Computed values

SiO2/Si0.5Ge0.5(001) interface with the Si0.5Ge0.5 strained to Si, Si dangling bond (backed by two Si and one Ge, a model of the Pb1 centre) near the interface, 1.0 Å into the Si0.5Ge0.5 from interface 1, total charge -1, reaction: Si-H + H in a bond of the channel → bare Si + H2 | r²SCAN + harmonic transition-state theory (remark: one path at one site in one model; the bonds that change differ from those named; the products have a lower arrangement; only H's modes are counted; no tunnelling; the same calculation in HSE06 missed its lab check) | kinetic isotope effect on the reverse rate, hydrogen over deuterium (at 125 °C): 3.4 | kinetic isotope effect on the reverse rate, hydrogen over deuterium (at 400 °C): 2.5